First-principles data

Calculations on the reaction Ni(tmeda)Cl2* → NiCl2* + tmeda* on Al-terminated NiAl(100) (tmeda: tetramethylethylenediamine) with optB88-vdW//rev-vdW-DF2 (remark: this method puts whole depositions too far uphill) yield a reaction energy (each species adsorbed separately) of 0.05 eV.
With optB88-vdW//rev-vdW-DF2, we obtain for the elementary step CH3C(C)NCCHN* → CH3C(C)NC* + HCN* on CoAl(110) (Al/Co termination) precovered with 3.3 AlCl per nm² (0.91 nm² cell) (remark: not checked against measurements) a reaction energy (each species adsorbed separately) of -0.71 eV.
Calculations on the reaction Sn-O + CH3OH → Sn-OCH3 + H-O of one molecule with one Sn-O bond in amorphous SnO2 (at one 1.92 Å bond picked for a low transition state, with the attacked Sn bonded to 6 O, and the leaving O to 2 Sn at an angle of 140° to the bond) with PBE0-D3(BJ) on r²SCAN+rVV10 geometries (remark: the same calculation in r2SCAN+rVV10 missed its lab check on reaction energies; a learned potential made the glass; other bonds change too; the search is unsure in glasses with a metal; the attacked bond doesn't fully break) yield a reaction energy (from the free gas and the empty glass, negative if favourable) of 0.63 eV.
With rev-vdW-DF2, we obtain for the reaction Ru(dmbd)(CO)* → Ru(CO)* + dmbd* on Al/Ru-terminated RuAl(110) (dmbd: 2,3-dimethylbutadiene) (remark: this method puts whole depositions too far uphill) a reaction energy (each species adsorbed separately) of 0.53 eV.
With RPBE//rev-vdW-DF2, we obtain for the reaction CHCHCCCHCHCC* + O* → CCHCCCHCHCC* + OH* on the Rh(100) surface (remark: not checked against measurements) a reaction energy (each species adsorbed separately) of -0.02 eV.
Calculations on cyclo[C(CH)CCHCHCH]* -> cyclo[C(CH)CCCHCH]* + H* on Al-terminated Ni2Al3(10-11) with r²SCAN+rVV10//rev-vdW-DF2 (remark: not checked against measurements) yield a reaction energy (each species adsorbed separately) of 0.04 eV.
With r²SCAN+rVV10//rev-vdW-DF2, we obtain for the reaction Hf(N(CH3)2)4(NH)* → Hf(HN(CH3)2)(N(CH3)2)3N* on Hf/N-terminated HfN(100) (remark: this method puts whole depositions too far uphill) a reaction energy (each species adsorbed separately) of 0.81 eV.
With r²SCAN+rVV10//rev-vdW-DF2, we obtain for the reaction CH3CH2I* → CH3CHI* + H* on Ru(0001) precovered with 1.3 DMPD per nm² (1.59 nm² cell, dmpd: 2,4-dimethylpentadienyl) (remark: not checked against measurements) a reaction energy (each species adsorbed separately) of -0.05 eV.